DFT results

Q: What does r2SCAN molecular dynamics give for the recoil ejection of HfCl from the surface of initially bare monoclinic HfO2(-111), then modified (O replaced by 2 Cl: 3.1 per nm²) (kick along the outward normal to the group HfCl as a whole with ligands that it shared with its neighbours, which has 4 Hf-O, 1 Hf-Cl and 1 Cl-Hf bonds to the surface and whose Hf lies 2.33 Å below the highest atom, 1.31 nm² cell at 0 K, one trajectory after a recoil of 25.31 eV, the departing fragment being the kicked atoms with any ligands that hung on them, less any that have broken away)?
A: The E_kin,n of the outgoing fragment at 10.63 fs is 23.49 eV, the E_kin,n of the outgoing fragment at 22.72 fs is 19.98 eV, the E_kin,n of the outgoing fragment at 35.86 fs is 16.49 eV, the E_kin,n of the outgoing fragment at 49.74 fs is 13.19 eV, the E_kin,n of the outgoing fragment at 64.61 fs is 10.08 eV and the E_kin,n of the outgoing fragment at 81.33 fs is 7.90 eV.

Q: What does r2SCAN molecular dynamics give for the recoil ejection of GaF from the surface of amorphous InGaZnO4 with 2 F substituted for each O at 0.9 per nm², from the bare surface (kick along the outward normal to the group GaF as a whole with ligands that it shared with its neighbours, which has 3 Ga-O, 1 Ga-F and 1 F-In bonds to the surface and whose Ga lies 1.48 Å below the highest atom, 1.16 nm² cell at 0 K, one trajectory after a recoil of 17.18 eV, the departing fragment being the kicked atoms with any ligands that hung on them, less any that have broken away) (remark: a learned potential made the glass)?
A: The E_kin,n of the outgoing fragment at 82.48 fs is 3.41 eV, the E_kin,n of the outgoing fragment at 103.62 fs is 2.32 eV, the E_kin,n of the outgoing fragment at 126.56 fs is 1.47 eV, the E_kin,n of the outgoing fragment at 158.11 fs is 1.41 eV, the E_kin,n of the outgoing fragment at 191.11 fs is 1.26 eV and the E_kin,n of the outgoing fragment at 224.11 fs is 0.76 eV.

Q: What does r2SCAN molecular dynamics give for the recoil ejection of AlCl2 from the surface of Cl/Al(111) at a coverage of 10.9 atoms/nm² (E_recoil = 3.154 eV applied to AlCl2 as a whole along the outward surface normal, 2 Al-Cl surface bonds, Al 1.96 Å below the topmost atom, 0.83 nm² cell, 0 K, single trajectory, desorbing fragment = kicked atoms and any ligands dragged along, minus those lost)?
A: The E_kin,n of the outgoing fragment at 22.43 fs is 2.47 eV, the E_kin,n of the outgoing fragment at 47.59 fs is 1.29 eV, the E_kin,n of the outgoing fragment at 89.82 fs is 0.45 eV, the E_kin,n of the outgoing fragment at 179.43 fs is 0.07 eV, the E_kin,n of the outgoing fragment at 315.78 fs is 0.09 eV and the E_kin,n of the outgoing fragment at 494.98 fs is 0.05 eV.